BaLa₂Se₄ (#63) by r²SCAN+rVV10 => B0 51 GPa
C₁₃H₁₅ClO (#2) by r²SCAN+rVV10 => electron DOS mass mde 5.8 m₀, conduction band effective density of states Nc at 300 K 3.5e+20 per cm³, energy of the next conduction band above the lowest one 0.09 eV, hole effective mass 12 m₀, hole density-of-states effective mass 9.4 m₀, NV (300 K) 7.2e+20 per cm³
Cu3InCr8S16 (R3m) by DFT (r2SCAN) => Cu–S nearest-neighbor distance 2.26 angstrom, Cr–S nearest-neighbor distance 2.37 angstrom, In–S nearest-neighbor distance 2.43 angstrom
Rh₂NiSi (#225) by DFT (r2SCAN) => Rh–Ni nearest-neighbor distance 2.53 angstrom, Rh–Si nearest-neighbor distance 2.53 angstrom
CsBiCd₂Br₈ (#12) by r²SCAN+rVV10 => avg. Bader vol. (Cs) 40.6 Å3, avg. Bader vol. (Bi) 21.9 Å3, avg. Bader vol. (Cd) 21.1 Å3, avg. Bader vol. (Br) 39.0 Å3
Ga₃O₃N (#6) by r²SCAN shifted to the HSE06 gap => calculated offset of the absorption onset above the band gap 0.55 eV, absorption threshold for vertical transitions at α = 10 μm⁻¹ 4.72 eV, direct absorption coefficient at 589 nm 0.00 per μm, ideal PCE at 0.5 μm absorber thickness (direct transitions only) 3.2 %
MgPdPt₄ (#11) by DFT (r2SCAN) => ε2^inter(0.5 eV) 145, ε2^inter(0.75 eV) 80, ε2^inter(1 eV) 55, ε2^inter(1.25 eV) 38, ε2^inter(1.5 eV) 29, ε2^inter(2 eV) 18
LiTlMnI₄ (#82) by r²SCAN+U+rVV10 => effective mass of electrons in the (001) plane 3.3 m₀, electron effective mass along [001] 2.6 m₀